Relaxed structures from a DFT study of Ru substituting for Cu at the coincidence interface of Al-terminated θ-CuAl2(001) with N-terminated WC-type TaN(0001)

They can include metastable forms and reference structures, such as a clean host or a free molecule. Learned potentials proposed many of the starting structures, and made any amorphous part.

A periodic cell (Al70Cu34N60RuTa45), relaxed in r2SCAN with the first 48 atoms held:
210
Lattice="6.0007 6.0007 0 -12.0015 6.0007 0 1.5852 -1.3009 23.6396" pbc="T T T"
Al -7.888 7.92 0.048
Al -6.101 5.564 0.121
Cu -2.649 1.955 0.207
Cu -4.348 3.861 0.344
Cu -5.014 10.534 0.313
Cu 1.982 3.506 0.373
Ta 2.414 3.296 19.545
Ta -8.792 6.501 19.523
Ta 0.441 1.294 19.583
Ta -2.379 2.1 19.61
Ta -5.167 2.895 19.628
Ta -8.007 3.704 19.608
Ta -0.363 4.107 19.622
Ta 4.445 5.267 19.611
Ta -6.003 5.741 19.588
Ta 1.62 6.073 19.624
Ta -3.972 7.672 19.572
Ta -6.811 8.509 19.629
Ta -4.737 10.483 19.587
Ta -3.17 4.881 19.679
Ta -1.151 6.881 19.659
N 3.539 2.09 20.931
N -4.884 4.519 20.934
N -5.588 7.357 20.91
N 1.65 0.088 20.95
N -1.157 0.886 21.026
N -3.944 1.644 20.988
N 0.851 2.896 20.973
N -1.916 3.66 20.967
N 5.71 4.121 21.015
N 2.834 4.846 21.013
N -7.643 5.353 20.952
N 0.045 5.705 20.963
N -2.757 6.54 20.968
N -3.585 9.213 20.992
N -0.752 8.518 21.182
Al 0.135 -0.305 21.998
Al -0.708 2.571 22.012
Al -6.489 4.3 21.966
Al 3.184 6.413 22.008
Al -2.411 8.03 22.04
Al -5.239 8.851 21.987
Al 2.431 3.262 22.124
Cu -4.394 6.072 22.137
Al -8.789 6.513 22.086
Al 0.871 7.958 22.419
Cu -2.256 4.601 22.759
Al 0.235 5.35 22.809
Cu -0.268 2.602 0.236
Cu 0.577 7.701 0.615
Cu 4.343 4.397 0.702
Cu -1.977 4.707 0.668
Cu -8.519 5.167 0.717
Cu -5.396 7.996 0.746
Al -10.367 6.83 1.025
Al 2.293 5.925 1.383
Al -3.917 6.06 1.713
Al -3.283 8.95 1.69
Al -1.081 0.724 1.787
Al 0.147 4.305 2.115
Al -1.304 6.978 2.064
Al -5.967 3.819 2.243
Al -3.107 2.765 2.325
Al -7.173 6.742 2.315
Al -8.895 8.761 2.413
Al -5.971 9.914 2.439
Cu 0.797 1.96 3.019
Cu -2.127 4.881 3.128
Cu -8.113 4.632 3.152
Cu 3.9 4.887 3.207
Cu 0.835 7.641 3.173
Cu -5.094 7.718 3.2
Al -9.252 6.734 4.249
Al -1.181 2.774 4.35
Al 5.903 5.809 4.431
Al -3.107 6.833 4.424
Al 2.877 6.809 4.419
Al -4.16 9.803 4.432
Al -4.256 3.844 4.462
Al 1.793 3.908 4.545
Al -6.097 5.687 4.527
Al -0.104 5.76 4.55
Al -1.186 8.696 4.512
Al -7.284 8.699 4.556
Cu -2.167 4.806 5.522
Cu 0.815 1.81 5.565
Cu -8.205 4.804 5.558
Cu -5.148 7.798 5.589
Cu 3.857 4.85 5.703
Cu 0.839 7.78 5.705
Al -3.158 2.88 6.66
Al -0.11 3.769 6.748
Al -4.205 5.691 6.749
Al -10.244 5.869 6.692
Al -7.278 6.905 6.726
Al -1.23 0.937 6.755
Al -3.106 8.74 6.814
Al -6.189 9.835 6.758
Al 2.785 2.814 6.874
Al -6.188 3.852 6.853
Al 1.874 5.744 6.884
Al -1.166 6.799 6.857
Cu -2.036 4.712 7.973
Cu -8.356 4.808 7.974
Cu -5.114 7.864 7.997
Al 0.982 7.915 8.391
Al 4.166 5.17 8.825
Al 0.424 1.461 8.929
Al -5.022 10.665 8.94
Al -6.333 5.887 8.997
Al -3.148 6.649 8.985
Al -8.907 6.902 9.013
Al -2.388 2.269 9.068
Ru -4.419 4.367 9.069
Cu -7.063 8.713 9.127
Cu -0.978 9.109 9.168
Cu 2.364 3.302 9.292
Cu -0.105 3.897 9.254
Cu 1.823 5.879 9.355
Cu -0.75 6.421 9.378
Cu -3.377 9.012 9.398
Al -2.143 4.593 10.613
Al 3.998 3.705 11.231
Al -9.145 4.839 11.183
Al 5.995 5.736 11.211
Al -2.22 7.904 11.216
Al -5.15 8.896 11.195
Al 1.995 1.698 11.273
Al -0.768 2.493 11.309
Al -6.203 4.029 11.257
Al 1.174 4.517 11.303
Al -4.352 5.969 11.319
Al 3.173 6.542 11.298
Al -7.218 6.921 11.264
Al 0.507 7.174 11.329
N -5.561 7.293 12.232
N -1.175 0.878 12.321
N -7.57 5.259 12.26
N -10.373 6.075 12.306
N -8.374 8.087 12.325
N -0.728 8.456 12.309
N -6.366 10.091 12.284
N 0.845 2.872 12.355
N -1.917 3.69 12.353
N 2.855 4.866 12.354
N -2.816 6.517 12.381
N 2.024 7.626 12.414
N -3.575 9.296 12.362
N -4.836 4.536 12.458
N 0.113 5.675 12.458
Ta 0.424 1.286 13.808
Ta -2.387 2.108 13.771
Ta -5.149 2.886 13.787
Ta 2.437 3.281 13.81
Ta -0.37 4.101 13.797
Ta -3.162 4.878 13.758
Ta 4.436 5.288 13.804
Ta -5.985 5.693 13.802
Ta 1.651 6.077 13.849
Ta -8.776 6.48 13.783
Ta -1.164 6.861 13.789
Ta -3.972 7.696 13.79
Ta -6.769 8.493 13.782
Ta -1.968 9.678 13.782
Ta -4.771 10.489 13.783
N 1.626 0.085 15.225
N -1.176 0.893 15.239
N 3.633 2.086 15.223
N 0.826 2.887 15.242
N -1.976 3.696 15.234
N 5.631 4.088 15.228
N -4.773 4.495 15.238
N -7.58 5.282 15.227
N -2.773 6.486 15.235
N -5.576 7.296 15.233
N -0.769 8.486 15.238
N -3.57 9.292 15.227
N -3.973 1.699 15.254
N 2.844 4.883 15.254
N 0.025 5.695 15.263
Ta 0.425 1.288 16.688
Ta -2.372 2.093 16.701
Ta -5.173 2.892 16.708
Ta 2.43 3.289 16.686
Ta -7.965 3.681 16.691
Ta -0.375 4.092 16.706
Ta -3.172 4.889 16.709
Ta 4.435 5.29 16.7
Ta -5.97 5.689 16.692
Ta 1.631 6.093 16.718
Ta -8.771 6.484 16.671
Ta -1.17 6.89 16.712
Ta -3.968 7.682 16.689
Ta -6.768 8.489 16.689
Ta -4.769 10.484 16.686
N 1.617 0.091 18.101
N -1.175 0.89 18.124
N -3.977 1.7 18.147
N 3.625 2.098 18.097
N 0.821 2.89 18.111
N 5.63 4.092 18.128
N 2.837 4.896 18.126
N -7.579 5.291 18.11
N 0.024 5.699 18.148
N -2.764 6.477 18.149
N -5.588 7.306 18.111
N -0.772 8.497 18.147
N -3.569 9.288 18.115
N -1.981 3.697 18.15
N -4.776 4.496 18.15

A periodic cell (Al70Cu34N60RuTa45), relaxed in r2SCAN with the first 48 atoms held:
210
Lattice="6.0007 6.0007 0 -12.0015 6.0007 0 1.5852 -1.3009 23.6396" pbc="T T T"
Al -7.888 7.92 0.048
Al -6.101 5.564 0.121
Cu -2.649 1.955 0.207
Cu -4.348 3.861 0.344
Cu -5.014 10.534 0.313
Cu 1.982 3.506 0.373
Ta 2.414 3.296 19.545
Ta -8.792 6.501 19.523
Ta 0.441 1.294 19.583
Ta -2.379 2.1 19.61
Ta -5.167 2.895 19.628
Ta -8.007 3.704 19.608
Ta -0.363 4.107 19.622
Ta 4.445 5.267 19.611
Ta -6.003 5.741 19.588
Ta 1.62 6.073 19.624
Ta -3.972 7.672 19.572
Ta -6.811 8.509 19.629
Ta -4.737 10.483 19.587
Ta -3.17 4.881 19.679
Ta -1.151 6.881 19.659
N 3.539 2.09 20.931
N -4.884 4.519 20.934
N -5.588 7.357 20.91
N 1.65 0.088 20.95
N -1.157 0.886 21.026
N -3.944 1.644 20.988
N 0.851 2.896 20.973
N -1.916 3.66 20.967
N 5.71 4.121 21.015
N 2.834 4.846 21.013
N -7.643 5.353 20.952
N 0.045 5.705 20.963
N -2.757 6.54 20.968
N -3.585 9.213 20.992
N -0.752 8.518 21.182
Al 0.135 -0.305 21.998
Al -0.708 2.571 22.012
Al -6.489 4.3 21.966
Al 3.184 6.413 22.008
Al -2.411 8.03 22.04
Al -5.239 8.851 21.987
Al 2.431 3.262 22.124
Cu -4.394 6.072 22.137
Al -8.789 6.513 22.086
Al 0.871 7.958 22.419
Cu -2.256 4.601 22.759
Al 0.235 5.35 22.809
Cu -0.264 2.594 0.237
Cu 0.573 7.702 0.594
Cu 4.338 4.391 0.692
Cu -1.966 4.687 0.655
Cu -8.515 5.154 0.703
Cu -5.387 7.98 0.738
Al -10.358 6.823 1.013
Al 2.293 5.925 1.385
Al -3.913 6.039 1.702
Al -3.274 8.935 1.667
Al -1.067 0.708 1.768
Al -1.297 6.946 2.038
Al 0.155 4.28 2.123
Al -5.975 3.8 2.215
Al -3.087 2.744 2.317
Al -7.167 6.736 2.302
Al -8.892 8.743 2.41
Al -5.978 9.878 2.418
Cu 0.811 1.93 3.022
Cu -8.114 4.627 3.126
Cu -2.128 4.86 3.102
Cu 0.844 7.598 3.117
Cu 3.914 4.867 3.181
Cu -5.086 7.703 3.187
Al -1.162 2.744 4.341
Al -9.244 6.733 4.265
Al -4.256 3.818 4.421
Al 5.917 5.798 4.399
Al -3.084 6.82 4.388
Al 2.896 6.777 4.381
Al -4.162 9.814 4.386
Al 1.797 3.863 4.549
Al -6.1 5.675 4.498
Al -0.098 5.715 4.521
Al -1.187 8.675 4.462
Al -7.274 8.67 4.556
Cu -8.205 4.807 5.528
Cu -2.165 4.766 5.492
Cu 0.835 1.773 5.583
Cu 0.846 7.737 5.624
Cu -5.145 7.796 5.559
Cu 3.892 4.793 5.656
Al -3.085 2.745 6.543
Al -4.217 5.706 6.646
Al -1.179 0.838 6.749
Al -6.213 3.835 6.732
Al -10.224 5.836 6.726
Al -3.156 8.803 6.729
Al -0.121 3.722 6.782
Al 1.909 5.643 6.818
Al -1.246 6.747 6.779
Al -7.201 6.858 6.782
Al -6.195 9.8 6.801
Al 2.818 2.779 6.878
Cu -2.111 4.643 7.94
Cu -8.278 4.821 7.971
Cu -5.09 7.817 7.993
Al 0.897 7.736 8.172
Cu -4.355 3.996 8.558
Al 0.474 1.534 8.913
Al 4.179 5.196 8.884
Al -2.344 2.177 8.983
Al -8.85 6.908 9.031
Al -4.856 10.494 8.961
Al -6.105 5.742 9.1
Al -3.389 6.386 9.096
Cu -6.703 3.305 9.199
Cu -7.012 8.75 9.157
Cu -3.107 8.829 9.226
Cu 2.379 3.299 9.287
Cu -0.218 3.966 9.302
Cu 1.777 5.832 9.304
Ru -0.962 6.63 9.325
Al 4.015 3.695 11.241
Al -9.174 4.863 11.171
Al 5.998 5.728 11.172
Al -7.189 6.923 11.242
Al -2.156 7.904 11.176
Al -5.137 8.9 11.174
Al 2.001 1.706 11.279
Al -0.831 2.547 11.286
Al 1.239 4.471 11.268
Al -1.516 5.226 11.274
Al 3.169 6.545 11.269
Al 0.488 7.221 11.257
Al -6.318 4.108 11.366
Al -4.395 6.036 11.39
N -1.181 0.897 12.302
N -7.602 5.292 12.309
N -10.382 6.089 12.311
N -5.572 7.326 12.301
N -8.37 8.088 12.334
N -3.576 9.301 12.337
N -6.37 10.104 12.3
N 0.836 2.876 12.361
N -1.912 3.714 12.396
N -4.828 4.542 12.423
N 2.848 4.873 12.353
N 0.058 5.66 12.419
N -2.765 6.486 12.382
N 2.003 7.626 12.386
N -0.753 8.486 12.374
Ta 0.417 1.29 13.8
Ta -2.394 2.11 13.769
Ta -5.155 2.891 13.785
Ta 2.435 3.286 13.813
Ta -0.363 4.087 13.835
Ta -3.171 4.875 13.79
Ta 4.429 5.299 13.797
Ta -5.988 5.707 13.817
Ta 1.634 6.08 13.831
Ta -8.782 6.489 13.79
Ta -1.166 6.887 13.832
Ta -3.967 7.705 13.799
Ta -6.769 8.503 13.79
Ta -1.982 9.689 13.797
Ta -4.778 10.499 13.782
N 1.619 0.092 15.227
N -1.183 0.899 15.236
N -3.976 1.697 15.244
N 3.629 2.094 15.228
N 0.826 2.887 15.247
N -1.98 3.695 15.246
N 5.626 4.098 15.23
N -4.778 4.497 15.241
N 2.835 4.894 15.247
N -7.585 5.29 15.236
N -5.574 7.306 15.238
N -0.771 8.497 15.249
N -3.577 9.297 15.233
N 0.023 5.698 15.273
N -2.776 6.49 15.252
Ta 0.421 1.29 16.688
Ta -2.375 2.093 16.702
Ta -5.173 2.894 16.712
Ta 2.428 3.293 16.688
Ta -7.968 3.686 16.698
Ta -0.376 4.093 16.716
Ta -3.174 4.891 16.72
Ta 4.431 5.295 16.698
Ta -5.972 5.693 16.698
Ta 1.629 6.096 16.716
Ta -8.775 6.49 16.673
Ta -1.171 6.893 16.725
Ta -3.969 7.687 16.695
Ta -6.771 8.496 16.692
Ta -4.773 10.489 16.687
N 1.614 0.094 18.101
N -1.177 0.892 18.124
N -3.978 1.7 18.146
N 3.623 2.101 18.099
N 0.82 2.89 18.113
N 5.628 4.095 18.128
N 2.835 4.899 18.126
N -7.58 5.294 18.112
N -5.59 7.309 18.113
N -0.773 8.5 18.15
N -3.571 9.291 18.117
N -1.983 3.697 18.153
N -4.778 4.498 18.152
N 0.024 5.701 18.151
N -2.766 6.478 18.154

A periodic cell (Al70Cu34N60RuTa45), relaxed in r2SCAN with the first 48 atoms held:
210
Lattice="6.0007 6.0007 0 -12.0015 6.0007 0 1.5852 -1.3009 23.6396" pbc="T T T"
Al -7.888 7.92 0.048
Al -6.101 5.564 0.121
Cu -2.649 1.955 0.207
Cu -4.348 3.861 0.344
Cu -5.014 10.534 0.313
Cu 1.982 3.506 0.373
Ta 2.414 3.296 19.545
Ta -8.792 6.501 19.523
Ta 0.441 1.294 19.583
Ta -2.379 2.1 19.61
Ta -5.167 2.895 19.628
Ta -8.007 3.704 19.608
Ta -0.363 4.107 19.622
Ta 4.445 5.267 19.611
Ta -6.003 5.741 19.588
Ta 1.62 6.073 19.624
Ta -3.972 7.672 19.572
Ta -6.811 8.509 19.629
Ta -4.737 10.483 19.587
Ta -3.17 4.881 19.679
Ta -1.151 6.881 19.659
N 3.539 2.09 20.931
N -4.884 4.519 20.934
N -5.588 7.357 20.91
N 1.65 0.088 20.95
N -1.157 0.886 21.026
N -3.944 1.644 20.988
N 0.851 2.896 20.973
N -1.916 3.66 20.967
N 5.71 4.121 21.015
N 2.834 4.846 21.013
N -7.643 5.353 20.952
N 0.045 5.705 20.963
N -2.757 6.54 20.968
N -3.585 9.213 20.992
N -0.752 8.518 21.182
Al 0.135 -0.305 21.998
Al -0.708 2.571 22.012
Al -6.489 4.3 21.966
Al 3.184 6.413 22.008
Al -2.411 8.03 22.04
Al -5.239 8.851 21.987
Al 2.431 3.262 22.124
Cu -4.394 6.072 22.137
Al -8.789 6.513 22.086
Al 0.871 7.958 22.419
Cu -2.256 4.601 22.759
Al 0.235 5.35 22.809
Cu -0.268 2.607 0.252
Cu 0.581 7.697 0.603
Cu 4.336 4.394 0.69
Cu -1.971 4.691 0.665
Cu -8.52 5.168 0.694
Cu -5.39 7.987 0.73
Al -10.359 6.828 1.02
Al 2.3 5.929 1.381
Al -3.917 6.039 1.705
Al -3.275 8.939 1.657
Al -1.062 0.7 1.757
Al -1.304 6.959 2.042
Al 0.153 4.306 2.126
Al -5.959 3.793 2.224
Al -3.101 2.749 2.323
Al -7.176 6.75 2.293
Al -8.9 8.759 2.407
Al -5.982 9.889 2.42
Cu 0.794 1.949 3.015
Cu -8.11 4.63 3.099
Cu -2.13 4.868 3.125
Cu 0.837 7.59 3.141
Cu 3.904 4.882 3.185
Cu -5.087 7.708 3.162
Al -9.267 6.728 4.219
Al -1.18 2.766 4.351
Al -4.262 3.823 4.445
Al 5.903 5.805 4.407
Al -3.107 6.833 4.399
Al 2.885 6.795 4.405
Al -4.155 9.808 4.386
Al -6.101 5.683 4.466
Al -7.303 8.678 4.546
Al -1.205 8.687 4.467
Al 1.777 3.881 4.551
Al -0.116 5.728 4.553
Cu -8.202 4.815 5.493
Cu -2.176 4.793 5.525
Cu -5.165 7.796 5.527
Cu 0.815 1.795 5.571
Cu 3.864 4.813 5.665
Cu 0.827 7.745 5.661
Al -3.115 2.802 6.589
Al -1.212 0.878 6.725
Al -6.206 3.832 6.73
Al -4.228 5.704 6.665
Al -10.21 5.843 6.669
Al -7.24 6.872 6.746
Al -6.179 9.813 6.748
Al -0.158 3.725 6.798
Al 1.878 5.635 6.843
Al -1.274 6.801 6.818
Al -3.202 8.839 6.801
Al 2.801 2.781 6.868
Cu -8.233 4.856 7.917
Cu -5.174 7.768 7.92
Cu -2.128 4.719 8.009
Al 0.932 7.755 8.213
Cu -4.378 4.041 8.674
Al 4.182 5.153 8.819
Al 0.501 1.504 8.875
Al -5.01 10.701 8.911
Al -2.291 2.186 8.989
Al -8.839 6.913 9.01
Al -6.163 5.757 9.06
Al -3.39 6.532 9.072
Cu -7.012 8.741 9.13
Cu -6.758 3.247 9.161
Cu 2.355 3.31 9.274
Cu -0.215 3.952 9.307
Cu 1.805 5.85 9.326
Cu -0.939 6.616 9.318
Ru -3.347 9.008 9.36
Al 4.019 3.682 11.226
Al -9.137 4.811 11.18
Al 5.981 5.75 11.218
Al -7.19 6.914 11.239
Al 0.512 7.23 11.245
Al -2.244 7.984 11.219
Al -5.098 8.866 11.178
Al 2.016 1.698 11.269
Al -0.825 2.56 11.283
Al -6.308 4.092 11.331
Al 1.243 4.47 11.273
Al -1.526 5.207 11.253
Al 3.161 6.553 11.264
Al -4.383 6.019 11.36
N -1.183 0.9 12.299
N 2.855 4.87 12.348
N -7.59 5.28 12.306
N -10.37 6.072 12.288
N -2.75 6.47 12.35
N -5.565 7.31 12.293
N -8.364 8.082 12.333
N -0.741 8.466 12.339
N -6.354 10.091 12.272
N 0.841 2.871 12.359
N -1.911 3.71 12.4
N -4.827 4.536 12.414
N 0.05 5.668 12.386
N 2.01 7.628 12.394
N -3.574 9.295 12.443
Ta 0.423 1.287 13.799
Ta -2.39 2.107 13.77
Ta -5.151 2.886 13.781
Ta 2.439 3.282 13.809
Ta -0.36 4.085 13.83
Ta -3.168 4.869 13.785
Ta 4.431 5.293 13.794
Ta -5.983 5.699 13.811
Ta 1.637 6.078 13.826
Ta -8.777 6.483 13.788
Ta -1.162 6.88 13.823
Ta -3.964 7.694 13.809
Ta -6.765 8.496 13.787
Ta -1.974 9.683 13.81
Ta -4.771 10.49 13.789
N 1.623 0.088 15.226
N -1.18 0.895 15.233
N -3.973 1.693 15.242
N 3.633 2.09 15.224
N 0.828 2.884 15.243
N -1.977 3.692 15.245
N 5.629 4.093 15.229
N -4.774 4.492 15.238
N 2.838 4.89 15.243
N -7.58 5.287 15.238
N -5.573 7.3 15.239
N -0.765 8.49 15.248
N -3.573 9.291 15.244
N 0.026 5.695 15.267
N -2.771 6.483 15.25
Ta 0.424 1.288 16.687
Ta -2.373 2.091 16.702
Ta -5.171 2.891 16.71
Ta 2.43 3.291 16.686
Ta -7.965 3.683 16.702
Ta -0.374 4.091 16.714
Ta -3.172 4.888 16.718
Ta 4.433 5.292 16.697
Ta -5.97 5.69 16.697
Ta 1.631 6.093 16.714
Ta -8.773 6.487 16.672
Ta -1.168 6.889 16.723
Ta -3.967 7.682 16.699
Ta -6.77 8.493 16.691
Ta -4.771 10.487 16.689
N 1.615 0.093 18.101
N -1.176 0.89 18.123
N -3.977 1.698 18.145
N 3.624 2.1 18.098
N 0.821 2.889 18.112
N 5.628 4.093 18.128
N 2.836 4.898 18.125
N -7.579 5.293 18.113
N 0.026 5.699 18.15
N -5.59 7.307 18.113
N -0.771 8.497 18.15
N -3.571 9.289 18.118
N -1.981 3.695 18.152
N -4.776 4.496 18.152
N -2.764 6.476 18.153

A slab (Al70Cu34N60RuTa45), relaxed in r2SCAN with the first 48 atoms held:
210
Lattice="6.0007 6.0007 0 -12.0015 6.0007 0 0 0 35.67" pbc="T T F"
Ta 0.441 1.294 13.439
Ta 2.414 3.296 13.401
Ta -6.003 5.741 13.444
Ta -8.792 6.501 13.379
Ta -3.972 7.672 13.428
Ta -4.737 10.483 13.443
Ta -2.379 2.1 13.466
Ta -5.167 2.895 13.484
Ta -0.363 4.107 13.478
Ta -3.17 4.881 13.535
Ta 4.445 5.267 13.467
Ta 1.62 6.073 13.479
Ta -1.151 6.881 13.515
Ta -6.811 8.509 13.485
Ta -2.006 9.705 13.464
N 0.851 2.896 14.829
N -1.916 3.66 14.823
N -4.884 4.519 14.79
N -7.643 5.353 14.808
N 0.045 5.705 14.819
N -10.351 6.089 14.806
N -2.757 6.54 14.824
N -5.588 7.357 14.766
N 2.057 7.645 14.844
N -8.462 8.091 14.787
N -3.585 9.213 14.848
N -1.157 0.886 14.882
N 2.834 4.846 14.869
N -6.291 10.122 14.871
N -0.752 8.518 15.038
Al -6.489 4.3 15.822
Al -5.239 8.851 15.843
Al -0.708 2.571 15.868
Al 3.184 6.413 15.864
Al -8.789 6.513 15.942
Al -2.411 8.03 15.896
Al -5.866 11.696 15.854
Al 2.431 3.262 15.98
Cu -4.394 6.072 15.993
Al 0.871 7.958 16.275
Cu -2.256 4.601 16.615
Al 0.235 5.35 16.665
Al -6.303 6.619 17.544
Al -4.516 4.263 17.617
Cu -1.063 0.654 17.703
Cu -2.762 2.56 17.84
Cu -3.429 9.233 17.809
Cu -8.434 8.206 17.868
N -1.25 0.968 6.515
N 0.751 2.969 6.51
N -2.046 3.766 6.535
N -4.841 4.563 6.535
N 2.753 4.971 6.513
N -7.643 5.362 6.508
N -0.045 5.766 6.534
N -10.449 6.167 6.499
N -2.842 6.562 6.536
N -5.645 7.365 6.513
N 1.956 7.767 6.533
N -8.447 8.169 6.498
N -0.841 8.561 6.533
N -3.643 9.365 6.512
N -6.45 10.17 6.506
Ta 0.403 1.315 7.564
Ta -2.394 2.114 7.592
Ta -5.192 2.912 7.6
Ta 2.405 3.318 7.561
Ta -0.393 4.114 7.589
Ta -3.191 4.912 7.605
Ta 4.405 5.317 7.573
Ta -5.994 5.714 7.578
Ta 1.607 6.115 7.591
Ta -8.796 6.516 7.553
Ta -1.191 6.912 7.603
Ta -3.994 7.715 7.579
Ta -6.795 8.516 7.566
Ta -1.992 9.714 7.578
Ta -4.796 10.515 7.564
N -1.177 0.893 9.141
N 0.822 2.896 9.135
N 2.827 4.899 9.14
N -7.568 5.285 9.136
N -10.377 6.09 9.124
N -5.571 7.291 9.14
N -8.372 8.095 9.125
N -3.567 9.287 9.14
N -6.373 10.092 9.134
N -1.975 3.694 9.162
N -4.768 4.488 9.163
N 0.027 5.695 9.161
N -2.766 6.486 9.165
N 2.027 7.694 9.161
N -0.768 8.487 9.162
Ta 0.423 1.292 10.541
Ta 2.426 3.295 10.535
Ta -8.775 6.49 10.525
Ta -6.774 8.494 10.547
Ta -4.773 10.489 10.542
Ta -2.374 2.093 10.57
Ta -5.172 2.892 10.581
Ta -0.375 4.093 10.568
Ta -3.172 4.889 10.589
Ta 4.429 5.293 10.554
Ta -5.972 5.692 10.555
Ta 1.628 6.094 10.569
Ta -1.17 6.891 10.585
Ta -3.97 7.686 10.554
Ta -1.968 9.687 10.557
N -1.175 0.89 11.993
N 0.82 2.891 11.978
N -1.981 3.698 12.025
N -4.779 4.498 12.026
N 2.834 4.899 11.992
N -7.58 5.293 11.98
N 0.025 5.701 12.019
N -10.387 6.095 11.968
N -2.763 6.479 12.026
N -5.59 7.309 11.982
N 2.022 7.7 12.018
N -8.379 8.102 11.964
N -0.774 8.499 12.023
N -3.571 9.291 11.986
N -6.373 10.095 11.997
Cu -10.684 7.275 17.715
Cu 2.141 6.408 18.076
Cu -0.383 3.378 18.167
Cu -6.935 3.844 18.224
Cu -3.795 6.68 18.242
Cu -6.062 9.088 18.195
Al -8.792 5.523 18.523
Al 3.856 4.612 18.853
Al -2.335 4.712 19.221
Al -1.686 7.63 19.236
Al -5.495 11.424 19.326
Al 0.298 5.617 19.526
Al 1.737 2.893 19.624
Al -4.469 2.515 19.692
Al -1.492 1.471 19.811
Al -5.606 5.413 19.819
Al -7.342 7.42 19.908
Al -4.35 8.597 19.928
Cu -0.525 3.55 20.633
Cu 2.423 6.346 20.582
Cu -9.589 6.568 20.611
Cu -6.574 3.343 20.712
Cu -3.506 6.372 20.689
Cu -6.508 9.546 20.671
Al 4.46 5.49 21.795
Al 0.431 1.444 21.875
Al -2.682 2.567 21.894
Al 1.505 4.414 21.936
Al -7.613 5.43 21.904
Al -1.486 5.51 21.881
Al -4.479 10.447 21.943
Al -4.564 4.339 22.036
Al -5.643 7.348 21.968
Al 0.391 7.383 21.958
Al -2.567 8.423 21.965
Al -8.639 8.51 22.048
Cu -0.55 3.469 23.042
Cu -3.524 6.397 23.086
Cu 2.418 6.449 23.087
Cu -6.568 9.488 23.145
Cu -6.635 3.419 23.192
Cu -9.591 6.42 23.22
Al -1.663 1.58 24.058
Al -5.819 11.639 24.052
Al -2.571 4.395 24.228
Al 3.37 4.375 24.198
Al 0.493 5.359 24.204
Al -5.701 5.551 24.209
Al -4.633 8.313 24.221
Al -4.659 2.446 24.345
Al -7.578 7.485 24.337
Al -2.759 10.283 24.26
Al 1.447 2.399 24.399
Al -1.49 7.253 24.363
Cu -3.523 6.373 25.517
Cu -0.516 3.473 25.616
Cu -0.848 9.286 25.634
Al 2.517 6.433 25.879
Al -6.325 9.696 25.887
Cu -2.87 2.784 26.09
Al -10.255 5.637 26.187
Al -0.812 0.974 26.343
Cu 1.974 4.131 26.301
Ru -5.885 7.188 26.291
Al -7.642 5.477 26.52
Cu 0.109 5.824 26.537
Al -4.927 4.574 26.56
Cu -8.324 8.316 26.605
Al -3.72 8.937 26.656
Cu 1.29 1.914 26.943
Cu -1.807 7.412 27.01
Cu 0.988 8.066 27.137
Al -2.158 4.903 27.164
Al 4.277 5.001 27.882
Al -4 6.655 28.083
Al -0.023 3.719 28.183
Al -0.853 9.312 28.224
Al -2.564 1.933 28.499
Al -6.602 8.393 28.491
Al 1.814 5.728 28.599
Al -9.141 6.493 28.599
Al -5.052 10.495 28.671
Al 2.567 3.133 28.788
Al 0.007 1.023 28.893
Al -6.393 5.795 28.922
Al -4.162 3.986 29.027
Al -0.615 6.557 28.955
